We ran r²SCAN on Hf4Si3Ge (Pm-3m) and found that its energy of formation is -0.62 eV/atom.

We ran r²SCAN on hexagonal LaC8 (P6/mmm) and found that its energy of formation is -0.18 eV/atom.

When tetragonal CoZrHfSi2 (I-4m2) is calculated with HSE (remark: doubtful: it includes the strain energy of another functional's geometry), the energy of formation is -0.51 eV/atom.

We ran rVV10 on an ultrathin sheet of monoclinic GaInSe3 (C2/m) (1-layer-thick film) and found that its energy of formation is -0.39 eV/atom.

We ran WC on Ag5Cu3 (I4mm) (remark: doubtful: it includes the strain energy of another functional's geometry) and found that its energy of formation is 0.09 eV/atom.

When tetragonal GaNi2Hf2Sb (I-42d) is calculated with HSE, the energy of formation is -0.78 eV/atom.

We ran HSE on Sr3CoC3P3 (P63/m) and found that its energy of formation is -0.14 eV/atom.

When ZrTiAs2Te2 (Imm2) is calculated with TM (remark: doubtful: it includes the strain energy of another functional's geometry), the energy of formation is -0.90 eV/atom.

We ran GGA-PBEsol on Co4Pt5Zn (P4/mmm) and found that its energy of formation is -0.15 eV/atom.

When tetragonal InZnScLa (P42/mmc) is calculated with r²SCAN, the energy of formation is -0.34 eV/atom.

When rhombohedral VMgN2 (R-3m) is calculated with HSE (remark: doubtful: it includes the strain energy of another functional's geometry), the energy of formation is -1.08 eV/atom.

We ran PET-OMat-S (machine-learned potential) on tetragonal Co5NbTi4 (P4/mmm) and found that its energy of formation is -0.34 eV/atom.

When monoclinic PdPt5Te6S6 (Cm) is calculated with r²SCAN+D3(BJ), the energy of formation is -0.38 eV/atom.

We ran GGA-PBEsol on monoclinic Sr4PSbICl (P2/m) and found that its energy of formation is -1.50 eV/atom.

We ran rev-vdW-DF2 on orthorhombic Ni2Cu2RhTa (Imm2) and found that its energy of formation is -0.20 eV/atom.

When cubic ZnRhIrSi (F-43m) is calculated with PET-MAD-S 1.6 (machine-learned potential), the energy of formation is -0.63 eV/atom.